Calculated properties

Si solute at the Σ9(114)[1-10] STGB in bcc W, most stable site, one solute atom per 0.85 nm² | r2SCAN | minimum Si-W distance from the solute: 2.56 angstrom | net Bader charge of the Si solute: -0.64 e | V_Vor(Si solute): 14.7 Å³